Calculated properties

crystal	system	theory	remark	mean position of the second-lowest Nb d resonance in the conduction band with respect to the valence band top [eV]	minimum energy of the second-lowest Nb d band within the conduction band, measured from the valence-band edge [eV]	top of the second-lowest Nb d level in the conduction band above the valence band edge [eV]	occupation of the second Nb d level from the bottom within the conduction band [%]	Nb weight of the second-lowest Nb d level in the CB [%]
Nb-substituted R3m InGaZnO4 (Ga-site fraction 4%, dopant density 4.9×10²⁰ cm⁻³)	non-SOC calculation, crystal with distinct Ga and Zn layers, ordered array of charge-neutral dopants, local symmetry Cs, undoped lattice constants from r2SCAN	TASK on r²SCAN geometries	not checked against measurements	3.77	3.76	3.77	5	74